[PBE] cubic perovskite PbMoO₃ [Pm3̄m], at 4 GPa: volume = 12.7 Å³/atom
[GFN1-xTB (tight binding)] rhombohedral Co₃NiSi₄ [R3], at 4 GPa: volume = 11.4 Å³/atom
[MACE-MPA-0+D3(BJ) (machine-learned potential)] monoclinic Ru₂PtNiGe₄ [Pm]: bulk modulus = 175 GPa
[PBEsol] SnMoO5 [Amm2]: density = 5.022 g/cm³, mean distance to the nearest neighbour = 1.889 Å, lattice constant a = 3.790 Å, lattice constant b = 3.783 Å, lattice constant c = 13.59 Å, mean distance from the Mo site to its 6 nearest neighbours = 1.916 Å
[HSE06@PBE] germanium diiodide, two-dimensional crystal: ionization energy = 6.12 eV
[PBEsol] orthorhombic ZnSiPSb [I2₁2₁2₁]: hole mass (harmonic mean over directions) = 0.155 m_e
[PET-OMAD-S (machine-learned potential)] ZrN [P63/mmc]: formation energy = -1.94 eV/atom; vs experiment: ZrN (Fm-3m): formation enthalpy = -87 kcal/mol (298 K)
[PBE] Ba2FeTaO6 [P4/mmm] (remark: not the ground state): formation energy = -2.53 eV/atom
[PBE] Rb2CdHfS4 [P-6m2], on the lattice of Rb2CdHfSe4: mean distance to the nearest neighbour = 2.705 Å, mean distance from the S site to its first shell of neighbours = 2.645 Å
[PBE] tetragonal LaNaOS [P4/nmm]: shear modulus (Hill average) = 25.55 GPa, Young's modulus (Hill average) = 66.74 GPa, elastic constant C11 = 120.5 GPa, elastic constant C12 = 30.01 GPa, elastic constant C13 = 32.94 GPa
[PET-OMAD-S (machine-learned potential)] tetragonal InGa₅Sc₂N₈ [P4̄2m], +2% uniaxial strain along [001]: volume = 12.6 Å³/atom
[PBEsol] rhombohedral CsLiTa₂O₆ [R3m]: calculated smallest direct gap = 2.660 eV